Task: estimate the r²SCAN+rVV10 result for the reaction O-H* + GeF4 → O-GeF3* + HF (first ligand exchange) on hydroxylated monoclinic-phase HfO₂(1̄11) at 2.3 terminal plus 2.3 bridging OH per nm² (1.31 nm² cell).
Answer: zero-point correction to ETS − E(separated reactants) 0.03 eV and ZPE contribution to ΔE_rxn (separated products relative to separated reactants) -0.04 eV

Task: estimate the LAK on r²SCAN geometries result for Ta-doped InGaZnO₄ (R3m, 4% of Ga sites, 4.9×10²⁰ cm⁻³) (crystal with Ga and Zn in separate layers, periodic array of neutral dopants, at the undoped r2SCAN lattice, no spin-orbit coupling) (remark: the same calculation in HSE06 missed its lab check).
Answer: shift of the absorption onset to higher energy on filling the rigid bands of the undoped host with as many electrons 1.119 eV, electron effective mass from the plasma frequency (undoped host, rigid bands, same n) 0.417 m_0 and bare plasma frequency ωp of the pristine host under rigid-band n-type doping to the same carrier density 1.80 eV

Task: estimate the r²SCAN+rVV10 result for an F atom (in F5W; bonded to W; F-W 1.90 Å; one of 4 alike) of the adsorbed product of the step WF6 → WF5* + F* on clean InP(110) (coverage 0.68 per nm²) (remark: the product may have lower forms).
Answer: height along the surface normal, measured from the adsorbate-free slab's topmost heavy atom 0.8 Å

Task: estimate the HSE06-D3(BJ)//r²SCAN+rVV10 result for the reaction N-H* + MgCp2 → N-Mg(C5H5)* + CpH (first ligand exchange) on (101) face of α-cristobalite (SiO₂) bearing 4.9 NH₂ per square nanometre (1.63 nm² cell) (remark: r2SCAN+rVV10 missed its lab check on barriers; the surface is metastable, as it has a lower form).
Answer: Ea (from the adsorbed state) 0.94 eV, transition state energy ETS referenced to the non-interacting reactants -0.19 eV, reverse barrier (from the adsorbed state) 0.45 eV and overall energy barrier including desorption (largest rise from any state to a subsequent one) 0.94 eV

Task: estimate the LAK on r²SCAN geometries result for an O atom (bonded to 3 Ga; 2.81 Å from the defect) at an O vacancy with one H 3.9 Å away (charge +1; as H on metal; the missing O was bonded to 3 Ga; the metals nearest to the vacant site are Ga at 1.8 Å, Ga at 2.1 Å, Ga at 2.4 Å, Ga at 2.9 Å and Ga at 3.2 Å) in non-crystalline Ga-Zn oxide of metal composition Ga:Zn = 5:1 (remark: such values missed their lab check; a learned potential made the glass).
Answer: electric quadrupole coupling constant C_Q of the O-17 nucleus 5.60 MHz

Task: estimate the HSE06 result for Zn_Hf defect near the interface between amorphous HfO₂ and the amorphous InGaZn₄O₇ beneath it (1.0 Å into the amorphous HfO2 from interface 2, at a site bonded to 7 O) (remark: one site in one model; includes a wider rearrangement of the stack; involves a charge at which the stack's own anions bond to each other; not converged with the cell's size; this method missed its lab check).
Answer: U_eff (q = +1) -0.39 eV

Task: estimate the PBEsol on HSE06 geometries result for Cu on Zn's site next to Li on Zn's site in wurtzite ZnO (P63mc) (charge 0, spin 1, about Cs symmetry, nucleus: Zn with 4 O at 1.96 to 2.01 Å, 3.3 Å from the atom with the most spin, mean of 2 alike).
Answer: quadrupole coupling constant of ⁶⁷Zn 7.07 MHz and net spin within the atom's Voronoi cell 0.007 electrons

Q: What does LAK + Landauer transport give for the Al-decorated Σ17 [001](530) symmetric tilt GB of bcc-Mo (substituting for Mo, 1.15 solute atoms per nm²) (remark: the same calculation in r2SCAN missed its lab check on pure metals' clean boundaries; may not be converged)?
A: The RA_doped − RA_clean is 0.118 fΩ m², the area-specific resistance is 1.05 fΩ m², the R̄ is 54.9 % and the area-normalized Landauer conductance is 0.5207 ×10¹⁵ S/m².

Task: estimate the LAK on r²SCAN geometries result for an In atom (bonded to 5 O; 3.22 Å from the defect) at interstitial H (charge +1; as a hydroxyl; nearest metals Ga at 2.3 Å, Zn at 2.5 Å, Ga at 2.7 Å, In at 2.7 Å and Ga at 3.0 Å) in amorphous 3:2:1 indium-gallium-zinc oxide (remark: such values missed their lab check, which had only other elements; a learned potential made the glass).
Answer: ¹¹⁵In C_Q -154 MHz

Q: What does RPBE//rev-vdW-DF2 give for the bond scission of adsorbed CH₂CH that gives C₂H₂* and H* on iridium (100) (remark: not checked against measurements)?
A: The ΔE of reaction with adsorbates at infinite separation is -0.74 eV.

Q: What does transition-state theory on RPBE with PBEsol's prefactor give for one Hf adatom at the A step of Ru(0001), the step with a square microfacet (remark: the same calculation in r2SCAN+rVV10 missed its lab check on barriers)?
A: The downhill hop rate across the step edge, per path, 25 °C is 0.35 s⁻¹, the downhill hop rate across the step edge, per path, 100 °C is 120 s⁻¹, the downhill hop rate across the step edge, per path, 250 °C is 100000 s⁻¹ and the downhill hop rate across the step edge, per path, 400 °C is 4.2e+06 s⁻¹.

Task: estimate the r²SCAN+rVV10 result for the reaction H* + Br* → HBr(g) (recombinative desorption) at the two atoms of one dimer (Ge-H and Sn-Br) on otherwise uncovered germanium (001) surface with 2×1 periodicity (2.56 nm² cell) (remark: not checked against measurements; other bonds change too).
Answer: net reaction energy to the desorbed, separated products 2.00 eV

Q: What does HSE06 give for the zirconium-hydrogen pair (Zr_{Al}–Hᵢ) in α-alumina (charge -2, spin 1, about C3 symmetry, nucleus: Zr with 1 H at 1.78 Å and 6 O at 2.15 to 2.26 Å, part of the defect and with the most spin) (remark: hardly checked against measurements for such a metal; the orbital term is left out, and may be large; the isotropic part lacks core polarization)?
A: The ⁹¹Zr dipolar hyperfine term T (A∥ = a_iso + 2T) is 7.72 MHz.

Q: What does B2GP-PLYP-D3(BJ)//ωB97X-D3(BJ) give for the gas-phase dissociation P(NH2)(NHtBu)2 → P(NH2)(NHtBu) + NHtBu (remark: not checked against measurements)?
A: The 0 K bond dissociation energy is 3.19 eV.

Task: estimate the HSE06 on r²SCAN geometries result for a Ga atom (bonded to 4 O at 1.79 to 1.87 Å) (the higher in coupling of 2 such) in non-crystalline Ga-Zn oxide of metal composition Ga:Zn = 2:1 (defect-free, quenched sample 4) (remark: such values missed their lab check; a learned potential made the glass).
Answer: ⁷¹Ga quadrupole coupling constant (C_Q) 22.2 MHz

Q: What does B3LYP-D4/C-PCM give for the second transition state of F⁻ attack on the V₂O₅ model cluster VO(OH)₂-OVO(OH)₂ in aqueous solution (V–O cleavage pathway) (3 further explicit waters, etchant at 1 mol/L, a path on which the metal first binds the new group; at this point: V-O breaks) (remark: the vibrations don't confirm a saddle)?
A: The vanadium–oxygen separation along the bond to the leaving group is 3.336 Å and the imaginary-mode frequency νi (magnitude) is 18 cm-1.

Q: What does LAK on r²SCAN geometries give for an O atom (bonded to 1 In and 2 Ga; to 2 Ga without the defect; 2.55 Å from the defect) at interstitial H (charge -1; as H on metal; nearest metals Ga at 1.7 Å, Zn at 1.7 Å, Ga at 2.5 Å, In at 3.5 Å and In at 3.6 Å) in amorphous 2:3:1 indium-gallium-zinc oxide (remark: such values missed their lab check; a learned potential made the glass; usually not the lowest form at this charge; includes a lasting rearrangement of the glass)?
A: The electric quadrupole coupling constant C_Q of the O-17 nucleus is 5.97 MHz.

Task: estimate the HSE06 on r²SCAN geometries result for O-doped 4H-SiC (P6₃mc, 1.3×10²¹ cm⁻³, 2.78% of Si sites substituted) (periodic array of neutral dopants, site beside 4 C (hexagonal), at the undoped r2SCAN lattice, site symmetry m, no spin-orbit coupling) (remark: not checked against measurements; another form is close in energy, and other methods may prefer it).
Answer: doping-induced shift of the lowest majority-spin CBM sublevel 0.090 eV, spectral weight of the lowest CBM-derived majority-spin level 61 %, doping-induced shift of the second-lowest sublevel of the split conduction band edge (majority spin) 0.346 eV and majority-spin spectral weight of the second-lowest level of the split bottom of the conduction band 33 %

Task: estimate the r²SCAN-D4//ωB97X-D3(BJ) result for the gas-phase ion-pair formation e⁻ + TiF2(NMe2)2 → TiF2(NMe2)⁻ + NMe2⁺ (rearranged) + e⁻ (remark: not checked against measurements; a ground state's spin is unsure).
Answer: thermodynamic threshold energy at 0 K 8.82 eV

Task: estimate the HSE06 result for the boron-phosphorus pair (BSi–PSi) in hafnium silicate (I4₁/amd, no. 141) (charge -1, spin 1/2, about C1 symmetry, nucleus: O with 1 P at 1.60 Å and 2 Hf at 2.21 to 2.28 Å, 1.6 Å from the atom with the most spin) (remark: this charge is never the stable one).
Answer: smallest-magnitude principal value of the ¹⁷O hyperfine tensor -11.6 MHz, ¹⁷O A-tensor eigenvalue of intermediate magnitude -11.9 MHz, ¹⁷O A-tensor eigenvalue of largest magnitude -23.3 MHz and A_iso^core(¹⁷O) 2.32 MHz

Q: What does r²SCAN give for a Zn atom (with a share of the trapped electrons; neighbours O at 1.99, 2.02 and 2.13 Å; nearest metal Zn at 2.50 Å; 1.62 Å from the defect) at an O vacancy (charge 0; the missing O was bonded to 1 In and 2 Zn; nearest metals Zn at 1.6 Å, Zn at 1.6 Å, In at 2.1 Å, Zn at 2.8 Å and In at 3.0 Å) in amorphous 1:1:2 indium-gallium-zinc oxide (remark: not checked against measurements; a learned potential made the glass; with the core hole its sign may differ)?
A: The initial-state chemical shift of the Zn 1s binding energy from its mean in the defect-free film is 0.69 eV and the initial-state ΔBE(Zn 1s) vs. the same atom without the defect is 0.96 eV.

Q: What does HSE06 give for Ge on Ga's site near the interface of amorphous Al2O3 on amorphous InGa3Zn2O8 (0.6 Å into the amorphous InGa3Zn2O8 from interface 1, at a site bonded to 4 O) (remark: one site in one model; one charge is only metastable; the glass itself may hold the carrier; this method missed its lab check; includes rebonding)?
A: The ε_vert(-1→0) − E_VBM(a-InGa₃Zn₂O₈) is 1.01 eV, the Franck-Condon shift in the final state of the -1 → 0 charge transition is 1.86 eV and the configuration-coordinate difference ΔQ between the 0 and -1 charge states is 10.3 amu^½ Å.

Task: estimate the PBEsol on HSE06 geometries result for Si on Zr's site next to a vacancy of O in monoclinic ZrO2 (P21/c) (charge +1, spin 1/2, on the O site with 3 Zr at a mean 2.09 Å, about C1 symmetry, nucleus: Si with 4 O at 1.66 to 1.70 Å, part of the defect, 3.36 Å from the atom with the most spin) (remark: this charge is never the stable one; the isotropic part lacks core polarization).
Answer: ²⁹Si isotropic hyperfine coupling constant -4.86 MHz and ²⁹Si anisotropic HFCC A_aniso (A∥ = A_iso + 2A_aniso) -0.34 MHz

Task: estimate the PBEsol result for intragranular diffusion of P in bulk Rh (remark: the same calculation in r2SCAN missed its lab check).
Answer: diffusion activation energy Q, including any defect formation 2.51 eV